First-principles data

Q: What does r2SCAN+rVV10 give for RuCpEt(CO)2 adsorbed on amorphous SiO2 with 4.1 F per nm² (molecular adsorption, coverage 0.69 nm⁻²) (remark: one small patch, and a learned potential made the glass; the surface is metastable, as it has a lower form)?
A: The shortest adsorbate-surface H(ads)···O(surf) contact (non-bonded) is 2.60 Å and the largest-magnitude change in Ru-C bond length on adsorption (signed) is -0.013 Å.